Computed values

Compound	Case	Theory	Electron affinity [eV]
Sb2SeTe2	2D sheet	PBE	4.38